amorphous InGaZnO4 (a-InGaZnO4), O atom (bonded to 2 In, 1 Ga and 1 Zn; 2.68 Å from the defect) at an O vacancy holding two H (charge 0; as one H on metal and a hydroxyl; the missing O was bonded to 3 In; nearest metals In at 2.0 Å, In at 2.2 Å, In at 2.3 Å, Zn at 3.0 Å and In at 3.2 Å) by DFT (r2SCAN) (remark: such values missed their lab check; a learned potential made the glass; includes a lasting rearrangement of the glass) → C_Q(¹⁷O) 1.74 MHz, η (EFG) 0.50
aqueous Si-O scission with F⁻ as the etching species (Si(OH)2F-OSi(OH)3 cluster for SiO2), no further explicit waters, etchant at 1 mol/L, associative path by ωB97M-V/C-PCM//B3LYP-D4 (remark: this method missed its lab check; the change with temperature is unreliable; with so few waters the barrier may be far off) → log10 of the per-bond transition state theory rate in s⁻¹ at 80 °C in 1 M etchant 2.8
bixbyite yttria, H_i-Si_Y complex, charge +1, spin 1/2, on the Y site with 6 O at a mean 2.28 Å, about C1 symmetry, nucleus: O with 1 Si at 1.66 Å and 3 Y at 2.37 to 2.68 Å, 1.66 Å from the atom with the most spin by hybrid DFT (HSE06) (remark: this charge is never the stable one) → principal component of A(¹⁷O) with the smallest absolute value -33.1 MHz, ¹⁷O A-tensor eigenvalue of intermediate magnitude -33.5 MHz, largest-magnitude principal value of the ¹⁷O hyperfine tensor -58.1 MHz, core contribution to the ¹⁷O Fermi contact term 5.91 MHz
amorphous In-Ga-Zn oxide (In:Ga:Zn = 3:1:1), Ga atom (bonded to 4 O; 3.23 Å from the defect) at an O vacancy holding one H (charge -1; as H on metal; the missing O was bonded to 2 In and 2 Zn; nearest metals Zn at 1.7 Å, Zn at 1.9 Å, In at 2.4 Å, Zn at 2.5 Å and Ga at 3.2 Å) by HSE06 on r²SCAN geometries (remark: such values missed their lab check; a learned potential made the glass; it may ionize in a larger cell; metals trap two of the electrons, and in HSE06 such forms are almost never as stable as charge +1; includes a lasting rearrangement of the glass) → nuclear quadrupole coupling constant C_Q of ⁷¹Ga 17.5 MHz